Simulation summary

methylated amorphous SiO2 (a model of SiOCH), with 2.8 Si-CH3 and 1.4 OH per nm², reaction O-H* + SiH(NMe2)3 → O-SiH(NMe2)2* + HNMe2 (SiH(NMe2)3 = tris(dimethylamino)silane), 1.45 nm² cell by rev-vdW-DF2//r2SCAN+rVV10 (remark: not checked against measurements; one patch of a glass that a learned potential made; the gaseous product is hardly bound there; the slab may have a lower form) → energy of the adsorbed products relative to the separated reactants -0.56 eV
In in place of one Si atom 1.5 Å below the Si-terminated IrSi(011) surface, axes b < a < c by RPBE on rescaled rev-vdW-DF2 geometries (remark: the same calculation in rev-vdW-DF2 missed its lab check on pure metals; metastable, as the impurity lies lower away from the site) → E_subst for In replacing Si, with μ(In) = E(InH₃, gas) − (3/2)E(H₂, gas) and μ(Si) = E(solid Si) per atom 0.59 eV
hydroxylated m-ZrO₂(-111) (4.5 bridging OH nm⁻²), reaction O-H* + Hf(NEtMe)4 → O-Hf(NEtMe)3* + HNEtMe (first ligand exchange), 1.33 nm² surface cell by r2SCAN+rVV10 (remark: crowded by its periodic images) → transition-state Bader charge of the reacting H atom 0.57 e, transition-state Bader charge of the reacting Hf atom 2.51 e, transition-state Bader charge of the reacting N atom -1.23 e
adsorbed H atom on H-precovered Rh(111), precoverage 5.1 × 10¹⁴ cm⁻², surface cell area 1.57 nm² by optB88-vdW//rev-vdW-DF2 (remark: the same calculation in rev-vdW-DF2 missed its lab check on clean surfaces; the clean surface's cell may differ in width) → adsorption energy difference from the bare surface (positive if weaker) 0.02 eV
clean Ru(0001), HfI4 adsorbed on a full inhibitor layer of butanethiol (bound by BuSH → C4H9S* + ½ H2; 5.7 per nm²), less one molecule per cell,, 1.57 nm² supercell by transition-state theory on optB88-vdW//r2SCAN+rVV10 (remark: not checked against measurements; it binds more strongly between the inhibitors; rates may be too high at low temperature; with estimated vibrations) → Arrhenius E_a for molecular desorption at 250 °C 0.85 eV, common logarithm of k_des in s⁻¹ for the molecularly adsorbed species leaving intact at 150 °C 7.6, common logarithm of k_des in s⁻¹ for the molecularly adsorbed species leaving intact at 250 °C 9.6, common logarithm of k_des in s⁻¹ for the molecularly adsorbed species leaving intact at 350 °C 10.9
AlN(10-10), with one NH2 on each top Al and one H on each top N, surface N atom (bonded to H and Al, and to Si of the adsorbate; level with the adsorbate-free surface's top heavy atom) beside the adsorbed product of the step N-H* + SiH2Cl2 → N-SiH2Cl* + HCl, coverage 1.08 per nm² by r2SCAN+rVV10 (remark: the product may have lower forms) → d(N–H) 1.02 Å, d(N–Al) 1.81 Å, r(N_surf–Si_ads) 1.70 Å
amorphous InGaZnO4 of low density (5.24 g/cm³), In atom (bonded to 5 O; 2.62 Å from the defect) at an O vacancy holding two H (charge 0; as two H on metals; the missing O was bonded to 2 Ga and 1 Zn; nearest metals Ga at 1.9 Å, Zn at 2.1 Å, Ga at 2.2 Å, In at 3.4 Å and Ga at 3.7 Å) by r2SCAN (remark: such values missed their lab check, which had only other elements; a learned potential made the glass) → ¹¹⁵In quadrupolar coupling constant C_Q -204 MHz, quadrupolar asymmetry 0.78
amorphous In-Ga-Zn-O (In:Ga:Zn = 1:3:6), O atom (bonded to 2 In and 2 Zn; 2.84 Å from the defect) at an O vacancy holding one H (charge +1; as H on metal; the missing O was bonded to 1 In and 2 Zn; nearest metals Zn at 1.9 Å, In at 2.1 Å, Zn at 2.4 Å, Zn at 3.0 Å and Zn at 3.0 Å) by r2SCAN (remark: such values missed their lab check; a learned potential made the glass) → ¹⁷O NMR quadrupolar coupling parameter C_Q -3.05 MHz, quadrupolar asymmetry 0.64
F-terminated m-HfO₂(-111) (18.3 F nm⁻²), reaction Hf(CO)* + 4 F* → Hf vacancy + HfF4(CO)(g) at a top Hf atom (originally bonded to already come out onto the surface, 6.3 Å from its site, and has 6 F), restructured surface, 1.31 nm² supercell by ωB97M-V//r2SCAN+rVV10 (remark: not checked against measurements; a state may be metastable; the surface has many rebuilt forms, and lower ones may exist; the surface is metastable, as it has a lower form) → E_des of the etch product 2.87 eV
(Mg, Hf)-codoped w-AlN with Mg on 8.33% and Hf on 8.33% of cation sites, (0001) film, ε_xx = ε_yy = +3%, single SQS cell (Al₄₀Mg₄Hf₄N₄₈), single ferroelectric domain by LDA (remark: the same calculation in r2SCAN+rVV10 missed its lab check) → piezoelectric strain coefficient d33,f of a clamped thin film, normal to the film plane 15.85 pm/V
initially unpassivated, dimerized germanium (100) in the buckled p(2×2) structure, after taking up 4.7 HCl per nm² by adsorption, 1.28 nm² surface cell by r2SCAN+rVV10 (remark: a rebuilt layer, which a real surface needn't reach; this method missed its lab check on level shifts) → VBM position of the slab on the absolute vacuum scale -6.05 eV, E_CBM − E_vac of the slab -4.59 eV
amorphous gallium zinc oxide with an atomic Ga:Zn ratio of 5:1, O atom (bonded to 2 Ga and 1 Zn at 1.86 to 1.94 Å), defect-free, melt-quenched sample 2 by r2SCAN (remark: such values missed their lab check; a learned potential made the glass) → ¹⁷O NMR quadrupolar coupling parameter C_Q 5.63 MHz, quadrupolar asymmetry 0.60
aqueous conversion of [SrF(H2O)7]⁺ (distorted square antiprismatic, singlet) to [SrF(H2O)6]⁺ (pentagonal bipyramidal, singlet), liquid water as the balancing species by PBE0-D3(BJ)/SMD//B3LYP-D4 with no outer waters (remark: not checked against measurements) → change in standard Gibbs free energy at 25 °C 9.6 kJ mol⁻¹
CHCO(ads) → CHC(ads) + O(ads) on the Ir(211) surface by harmonic transition-state theory on optB88-vdW//rev-vdW-DF2 (remark: the same calculation in rev-vdW-DF2 missed its lab check on barriers) → lg(k_fwd/s⁻¹) at 200 °C -3.7, lg(k_fwd/s⁻¹) at 300 °C -0.8, lg(k_fwd/s⁻¹) at 400 °C 1.3, log10 of the site-normalized backward rate constant in s⁻¹ at unit coverages, 300 °C -6.1
(Ca, Zr)-codoped w-Al₀.₇₅Sc₀.₂₅N with Ca on 4.17% and Zr on 4.17% of cation sites, unstressed, disorder represented by a single Al₃₂Sc₁₂Zr₂Ca₂N₄₈ quasirandom cell by HSE06 → static k value perpendicular to the c-axis at fixed strain 9.43, static relative permittivity ε_r along c at constant strain 12.93
zinc-blende Si₀.₅Ge₀.₅, (Fᵢ–Vac_Ge) defect complex, an ordered alloy, charge -1, spin 1, about Cs symmetry, nucleus: Si with 4 Ge at 2.40 to 2.42 Å, 2.42 Å from the atom with the most spin, mean of 2 alike, the higher in isotropic coupling's size of 2 such by r2SCAN on HSE06 geometries (remark: the isotropic part lacks core polarization) → isotropic part of the ²⁹Si hyperfine tensor -14.4 MHz, silicon-29 dipolar hyperfine coupling constant (A∥ − A_iso)/2 -2.67 MHz